Calculated properties

gallium-doped wurtzite Al0.75Sc0.25N (16.7% of cation sites), (0001) film, in-plane biaxial strain +2%, a single quasi-random Al28Sc12Ga8N48 configuration | DFT-PBEsol (remark: the same calculation in r2SCAN+rVV10 missed its lab check) | ε∞,⊥: 5.46 | εzz^∞ (z ∥ c): 5.74
reaction Mo((CH3)3CN)(N(CH3)2)* → Mo((CH3)3CN)* + N(CH3)2* on Si-terminated Mo3Si(110) | harmonic transition-state theory on optB88-vdW//rev-vdW-DF2 (remark: the same calculation in rev-vdW-DF2 missed its lab check on barriers) | log10 of the rate constant of the forward reaction in s⁻¹ at 200 °C: 2.1 | log10 of the rate constant of the forward reaction in s⁻¹ at 300 °C: 4.0 | log10 of the rate constant of the forward reaction in s⁻¹ at 400 °C: 5.3 | log10 of the backward rate constant in site⁻¹ s⁻¹ at 300 °C and unit coverages: 7.7
decomposition of surface-bound C2H6 to surface-bound C2H5 and hydrogen adatom on Ru(10-11) | harmonic transition-state theory on rev-vdW-DF2 (remark: this method missed its lab check on barriers) | log10 of the rate constant of the forward reaction in s⁻¹ at 200 °C: 7.8 | log10 of the rate constant of the forward reaction in s⁻¹ at 300 °C: 8.5 | log10 of the rate constant of the forward reaction in s⁻¹ at 400 °C: 9.0 | log10 of the backward rate constant in site⁻¹ s⁻¹ at 300 °C and unit coverages: 4.3 | log10 of the reactive sticking probability at 300 °C: -3.0
amorphous phase of In-Ga-Zn-O with 1:3:6 cation stoichiometry, O atom (bonded to 1 In, 1 Ga and 2 Zn; 2.91 Å from the defect) at an O vacancy holding one H (charge +1; as H on metal; the missing O was bonded to 1 Ga and 2 Zn; nearest metals Ga at 1.8 Å, Zn at 1.9 Å, Zn at 2.3 Å, Zn at 2.6 Å and Ga at 3.3 Å) | DFT (r2SCAN) (remark: not checked against measurements; a learned potential made the glass; without the cell's charged background, about 0.2 eV higher per unit of positive charge; with the core hole its sign may differ) | initial-state contribution to the O 1s binding energy shift from the average over O atoms in the defect-free film: 0.81 eV | initial-state O 1s core-level shift (CLS) from the same atom's binding energy in the pristine structure: 0.25 eV
t-HfO2 (space group P42/nmc) co-doped with 12.5% Y and 6.25% Ce on cation sites plus 3.12% compensating V_O per O site, zero external stress, random alloy modelled by one Hf26Y4Ce2O62 SQS | hybrid DFT (HSE06) (remark: the same calculation in r2SCAN+rVV10 missed its lab check; the tetragonal cell is distorted, and is tetragonal only on average; linear only in small fields; functionals disagree widely) | tr(ε^S)/3 (static, relative): 25.3 | lowest principal static dielectric constant at constant strain: 21.6 | intermediate principal static dielectric constant at constant strain: 26.2 | largest principal static dielectric constant at fixed strain: 28.1
(10-14) facet of MgCl2, reaction Mg* + Cl* + NH3(g) → Mg(NH2)* + HCl(g) at a top Mg atom (originally bonded to 5 Cl), surface area of 1.56 nm² per cell | ωB97M-V//r2SCAN+rVV10 (remark: not checked against measurements) | reaction energy of the ligand's uptake: 0.97 eV
zinc-blende AlP (space group F-43m), C on P's site | DD-RSH-CAM (remark: this method missed its lab check) | q_max (stable charge states): 0.00 e | lowest charge state that is stable: -1 e
aqueous equilibrium [Cu(HO2)2(H2O)3] + HO2⁻ ⇌ [Cu(HO2)3(H2O)]⁻ + 2 H2O, ligand, in any protonation state: peroxide | ωB97M-V/C-PCM//B3LYP-D4 with no outer waters (remark: the same calculation in ωB97M-V/SMD missed its lab check) | log10 of the complex formation constant at 25 °C: 12.9